{"formula": "pristine β-Si3N4(0001)", "case": "surface N atom (bonded to 2 Si, and to Si of the adsorbate; 0.3 Å below the adsorbate-free surface's top heavy atom) beside the adsorbed product of the step SiCl3* → SiCl2* + Cl* (earlier: Si2Cl6 dissociates at its bond to SiCl3; SiCl3 = trichlorosilyl), coverage 0.67 per nm²", "xc": "PBEsol ΔSCF on r²SCAN+rVV10 geometries", "remark": "its lab check passed, but had no case like this; the surface is metastable, as it has a lower form; the product may have lower forms", "core-level N 1s binding energy (from the vacuum level of the adsorbate-free surface, calibrated to one measured line) [eV]": 403.07, "core-level N 1s binding-energy shift (relative to the substrate's own line) [eV]": 0.26}
{"formula": "bare monoclinic HfO2(-111)", "case": "N atom (in C6H18N3Sn; bonded to 2 C and Sn, and to Hf of the surface; one of 2 alike) of the adsorbed product of the step Sn(NMe2)4 → Sn(NMe2)3* + NMe2*, coverage 0.76 per nm²", "xc": "PBEsol ΔSCF on r²SCAN+rVV10 geometries", "remark": "its lab check passed, but had no case like this; the product may have lower forms", "core-level N 1s binding energy (from the vacuum level of the adsorbate-free surface, calibrated to one measured line) [eV]": 404.16}